| crystal | case | functional | remark | base-10 logarithm of the Cu(111)-to-hydroxylated-Si3N4 uptake rate ratio at 250 °C |
|---|---|---|---|---|
| bare Cu(111) versus β-Si3N4(0001) with 6.0 OH and 6.0 NH per nm² | initial uptake of HfCl4 after the inhibitor acetic acid (100 Pa; a full layer wherever it stays), precursor at 10 Pa | transition-state theory on rev-vdW-DF2//r²SCAN+rVV10 (no better than guessing on published processes) | this method missed its lab check on sticking probabilities; first steps on ideal surfaces, not a film's selectivity; the slab has a lower form; this approach missed its lab check on selectivity; uptake on Cu(111) is rough; uptake on hydroxylated Si3N4 may be too low | 7.2 |